DFT results

At the r²SCAN level, an O atom (bonded to 1 In, 1 Ga and 1 Zn; 2.64 Å from the defect) at interstitial H (charge -1; as a hydroxyl; nearest metals Zn at 2.5 Å, In at 2.5 Å, Zn at 2.5 Å, In at 2.6 Å and Zn at 2.6 Å) in non-crystalline InGaZnO4 formed by cooling at 3 kelvin per picosecond (remark: not checked against measurements; a learned potential made the glass; it may ionize in a larger cell; metals trap two of the electrons, and in HSE06 such forms are almost never as stable as charge +1; includes a lasting rearrangement of the glass; without the cell's charged background, about 0.2 eV higher per unit of positive charge; with the core hole its sign may differ) shows an initial-state O 1s binding-energy shift (relative to its element's mean in the defect-free film) of -0.21 eV and an initial-state O 1s binding-energy shift (relative to the same atom without the defect) of -0.40 eV.

At the r²SCAN level, an O atom (neighbours Zn at 1.98 Å (which has 4 O), Zn at 2.00 Å (4 O), Zn at 2.16 Å (4 O), In at 2.20 Å (5 O); 1.61 Å from the defect) at an O vacancy (charge +2; the missing O was bonded to 1 In and 3 Zn; nearest metals Zn at 1.8 Å, Zn at 2.0 Å, In at 2.7 Å, Zn at 2.7 Å and In at 3.3 Å) in In-Zn-O in the amorphous phase (In:Zn at. ratio 2:1) (remark: not checked against measurements; a learned potential made the glass; without the cell's charged background, about 0.2 eV higher per unit of positive charge; with the core hole its sign may differ) shows an initial-state O 1s binding-energy shift (relative to its element's mean in the defect-free film) of 0.81 eV and an initial-state O 1s binding-energy shift (relative to the same atom without the defect) of 0.81 eV.